Simulation summary

Formula; System; Theory; Remark; Oxygen-17 quadrupolar coupling C_Q [MHz]; Quadrupolar asymmetry parameter η_Q
a-InGaZnO4 (cooling rate 270 K/ps); "O atom (bonded to 1 In, 1 Ga and 1 Zn; 2.82 Å from the defect) at an O vacancy (charge 0; the missing O was bonded to 2 In and 1 Zn; nearest metals Zn at 1.7 Å, In at 1.9 Å, In at 2.4 Å, Zn at 2.9 Å and Zn at 3.1 Å)"; r²SCAN; "such values missed their lab check; a learned potential made the glass"; 5.26; 0.50
gallium zinc oxide (amorphous, 1 Ga per 5 Zn); "O atom (bonded to 4 Zn; 3.38 Å from the defect) at an O vacancy (charge 0; the missing O was bonded to 4 Zn; nearest metals Zn at 1.6 Å, Zn at 1.7 Å, Zn at 1.7 Å, Zn at 1.9 Å and Zn at 3.7 Å)"; r²SCAN; "such values missed their lab check; a learned potential made the glass; the sign means little, as η is near 1"; -1.90; 0.90